DFT results

At the r2SCAN+rVV10 level, the reaction Ru(EtCp)(dmpd) → Ru(dmpd)* + EtCp* (Ru(EtCp)(dmpd) = (2,4-dimethylpentadienyl)(ethylcyclopentadienyl)ruthenium) on bare TiN(100) (1.16 nm² cell) (remark: crowded by its periodic images) shows a Ru-C distance at the transition state (a bond that the reaction breaks, shortest of 5) of 2.16 Å, a Ru-C distance at the transition state (a bond that the reaction breaks, longest of 5) of 3.58 Å and a lower bound on the transition state's imaginary frequency of 47 cm-1. At the r2SCAN+rVV10 level, the reaction Ru(acac)2(CO)2 → Ru(acac)2(CO)* + CO* (with further changes of bonds; Ru(acac)2(CO)2 = bis(acetylacetonato)dicarbonylruthenium) on bare C54-TiSi2(001) (1.57 nm² cell) (remark: the slab has a lower form) shows a Ru-C distance at the transition state (a bond that the reaction breaks) of 2.89 Å and a lower bound on the transition state's imaginary frequency of 240 cm-1.